formula	space group	system	functional	remark	result
MoReS4	P-6m2	-	rev-vdW-DF2	-	density of electronic states g(E) within roughly 0.2 eV on either side of the Fermi level 0.590 states/eV per atom; spin polarization around the Fermi energy 8.97 %; largest single-site spin moment (m_max) 0.239 μ_B
Cd₃Al₂P₄	C2/c	using the Ca₃Al₂P₄ cell parameters	HSE	-	computed band gap 1.1 eV
Be₂Zn₅Se₂Te₅	R3m	-	GGA-PBEsol	-	computed band gap 1.0 eV
IrGe	P6₃mc	-	HSE	without LO-TO splitting	highest optical phonon frequency at Γ 271 1/cm
ScTa6Nb2	P-3m1	-	r²SCAN	-	V/N 19 A^3/atom
Zr2SSe3	P-1	-	r2SCAN+D3(BJ)	-	computed Eg (direct) 0.706 eV
BaSr₂CdTe₄	P2/m	-	optB88-vdW	-	harmonic average of the effective mass of holes over crystal directions 0.287 m₀
AgLi2IrH6	P-3m1	+1% biaxial strain in the (0001) plane	TASK	-	computed band gap 3.3 eV
CTe₂	Cmce	-	HSE06+D3	-	V/N 37 A^3/atom
B₂PAs	R3m	+1.2% equibiaxial strain in (10-10)	MACE-MPA-0 (machine-learned potential)	-	V/N 13 A^3/atom
Ni3Zn3Ga2	Pmmm	-	r²SCAN	-	ρ_calc 8.585 g/cm3; ⟨dNN⟩ 2.511 Å; a-axis lattice constant 3.795 Å; b lattice parameter 3.852 Å; cell length c 6.770 Å; average Zn-site bond length (12 nearest neighbors) 2.618 Å
NiCr₂S₄	Fd-3m	using the NiRh₂S₄ cell parameters	PBEsol+DMFT	-	largest screened d-shell local moment in the paramagnetic phase 2.757 μ_B; max. instantaneous d moment 3.089 μ_B
Sc2Fe2Ge3	Cmcm	-	r2SCAN+rVV10	doubtful: it includes the strain energy of another functional's geometry	E_f -0.5 eV/atom
CdIn₄Se₇	C2/c	using the CdGa₄Se₇ cell parameters	PBEsol+D3(BJ)	-	computed band gap 0.4 eV
Ni₂AgCuIn₂	P3m1	-	r²SCAN	doubtful: it includes the strain energy of another functional's geometry	E_f 0.0 eV/atom
ordered Mg₀.₅Zn₀.₅Se	Pmm2	-	GGA-PBEsol	doubtful: it relaxed to a cell whose proportions differ from the given one's by over 8%	V/N 24 A^3/atom
MnCr₂GeS₆	R3	R3 configuration, 38% heteroatomic pairs	r²SCAN	-	V/N 18 A^3/atom
C₆H₂₂Br₄N₂Sn	P-1	-	r²SCAN	-	computed Eg (direct) 4.482 eV
PtNi₂Ge₄	R-3m	-1.2% equibiaxial strain in (0001)	HSE	-	V/N 15 A^3/atom
TiC	P-6m2	-	HSE	-	computed band gap 0.0 eV
MoCo₃Si₄	R3	-	PET-OMat-S (machine-learned potential)	-	polycrystalline shear modulus in the Voigt-Reuss-Hill approximation 87.17 GPa; VRH Young's modulus 225.9 GPa; elastic constant C11 297.9 GPa; elastic constant C12 113.7 GPa; elastic constant C13 136.2 GPa; elastic constant C33 293.1 GPa
Ba₉Ge₄O	I4/m	ε_[001] = +1%, uniaxial	GGA-PBEsol	-	V/N 35 A^3/atom
BaCuZn₂	Cmcm	+1.5% [100] uniaxial strain, lateral dimensions fixed	PET-OMat-S (machine-learned potential)	-	strain-induced change in total energy 1.042 meV per atom; σ_uniaxial (tensile > 0) 0.963 GPa
W₂MoCo₂Ni₇	C2/m	-4.5% equibiaxial strain in (010)	r²SCAN	-	computed band gap 0.0 eV
Lu₆Se₅	C2/m	+0.8% equibiaxial strain in (001)	r2SCAN+D3(BJ)-ATM	-	density of electronic states g(E) within roughly 0.4 eV on either side of the Fermi level 0.530 states/eV per atom
CsKNa₂Mg₄As₄	I4mm	-	HSE	-	computed Eg (direct) 1.510 eV
C₆H₈Cl₂N₂Pd	P2/c	+2% equibiaxial strain in (010)	B3LYP	-	computed Eg (direct) 3.450 eV
PbTaNO₂	Imma	-	HSE	-	computed band gap 1.8 eV
FeN	I4/mmm	-	WC	-	net magnetic moment μ 0.0 μ_B/atom
Zr₂W₃TiC₆	P4mm	using the Ta₂W₃TiC₆ cell parameters	rSCAN	-	density of electronic states g(E) within roughly 0.4 eV on either side of the Fermi level 0.339 states/eV per atom
ZrOs₂Sn	Fm-3m	-	DFT-LDA	-	computed band gap 0.3 eV
Ni2Ag2Cu3Al3	Cm	at 6 GPa	r²SCAN	-	V/N 13 A^3/atom